Calculated properties

| compound | symmetry | functional | rms Fermi velocity [×10⁶ m/s] | ω_log [meV] | Allen–Dynes root-mean-square phonon frequency ω2 [meV] | EPC constant λ × second moment of the phonon energy ⟨ω²⟩ [meV²] | phonon energy at 50% of the integrated e-ph coupling strength λ [meV] | highest phonon energy ħω_max [meV] |
|---|---|---|---|---|---|---|---|---|
| ZrNi4P2 | P42/mnm | r²SCAN | 0.24 | 22 | 26 | 270 | 21 | 51 |
| TmNiGa | Pnma | r²SCAN | 0.41 | 10 | 14 | 89 | 10 | 28 |
| Sc5GeS4 | I4/m | r²SCAN | 0.62 | 22 | 25 | 250 | 21 | 38 |
| Zr2Ni3P3 | Pnma | PBEsol | 0.23 | 22 | 27 | 250 | 20 | 55 |
| TaW | Cmmm | r²SCAN | 0.71 | 15 | 18 | 140 | 17 | 26 |
| SrSnP | P4/nmm | PBEsol+SOC | 0.80 | 9.4 | 13 | 77 | 8.9 | 46 |
| tetragonal SnP | - | PBEsol+SOC | 1.34 | 17 | 22 | 180 | 25 | 34 |
| Y2VIr3 | R-3m | PBEsol+SOC | 0.41 | 18 | 21 | 150 | 18 | 35 |